DFT results

Formula, Case, Theory, Remark, Result
N on Si's site near the interface of SiO2 on Si(001), 2.8 Å into the Si from interface 1, r2SCAN, one site in one model; includes a wider rearrangement of the stack; the same calculation in HSE06 missed its lab check, thermodynamic transition level ε(0/-1) relative to the Si valence band maximum 0.33 eV
substitutional O atom in the top layer of Cu(110), O relaxes off the site, BEEF-vdW on rescaled rev-vdW-DF2 geometries, "the same calculation in rev-vdW-DF2 missed its lab check on pure metals; metastable, as the impurity lies lower away from the site", O_Cu defect formation energy with chemical potentials from gas-phase H2O minus H2 for O and the elemental solid for Cu 1.26 eV; segregation energy relative to the equivalent site 3.7 Å below the surface (negative if this site is favored) -1.28 eV
Cu2O(100) with 5.6 bridging OH per nm² (a model of copper's native oxide), "reaction O-H* + butanal → O-(butanal·H)*, 1.43 nm² cell, gas at 10 Pa", transition-state theory on optB88-vdW//r²SCAN+rVV10, "r2SCAN+rVV10 missed its lab check on sticking probabilities; the product can fall back, so it assumes a further step that takes 1 s", "log₁₀ of the net reaction rate per surface site (s⁻¹) at 150 °C, side reactions ignored -8.8; log₁₀ of the net reaction rate per surface site (s⁻¹) at 250 °C, side reactions ignored -7.4; log₁₀ of the net reaction rate per surface site (s⁻¹) at 350 °C, side reactions ignored -7.9; log₁₀ of the net reaction rate per surface site (s⁻¹) at 450 °C, side reactions ignored -8.8"
amorphous indium gallium oxide with an atomic In:Ga ratio of 2:1, "O atom (bonded to 3 In and 1 Ga; 3.58 Å from the defect) at interstitial H (charge -1; as a hydroxyl; nearest metals Ga at 2.4 Å, In at 2.6 Å, In at 2.6 Å, Ga at 2.8 Å and In at 2.9 Å)", r2SCAN, "such values missed their lab check; a learned potential made the glass; metals trap two of the electrons, and in HSE06 such forms are almost never as stable as charge +1", ¹⁷O QCC (C_Q) -2.81 MHz; asymmetry parameter η of the electric field gradient tensor 0.82
diamond (carbon), "vacancy, net spin 0 μB at charge +2 and 1 μB at charge +1", HISS, this method missed its lab check, trap level Et − Ev (+2/+1) 0.30 eV; trap depth Ec − Et (+2/+1) 5.72 eV
Si substituting for Se in free-standing monolayer 1T-PtSe2, -, rev-vdW-DF2, not checked against measurements, formation energy when neutral (from diamond-structure Si and solid Se) 0.82 eV
the gas-phase dissociation GaF3(NCMe) → GaF3 + MeCN, NCMe: acetonitrile, B2GP-PLYP-D3(BJ)//ωB97X-D3(BJ), not checked against measurements, ΔE_diss(0 K) 1.21 eV
non-crystalline InGaZnO4, metal with a share of the trapped electrons at an O vacancy holding one H (charge -1; with two electrons trapped on metals), HSE06 ΔSCF on r²SCAN geometries, not checked against measurements; a learned potential made the glass; some sites may ionize in a larger cell; some sites include a lasting rearrangement of the glass; most sites are probably less stable than at charge +1, "intersite spread in the chemical shift of the Zn 2p photoelectron binding energy (1σ, restricted to the 19 sites where that atom is Zn) 0.35 eV"